Formula & Symmetry & Method & Effective density of states in the valence band at room temperature [cm^-3] & Valence-band separation E$_{v1}$ − E$_{v2}$ within the VBM spin channel [eV] & Splitting between the highest spin-up and highest spin-down valence states [eV] \\
\hline
HgUBr3 & R-3 & r²SCAN+rVV10 & 2.4e+21 & 0.00 & 1.83 \\
PdZnSrF$_6$ & P312, #149 & DFT-r2SCAN & 7.8e+20 & 0.00 & 0.41 \\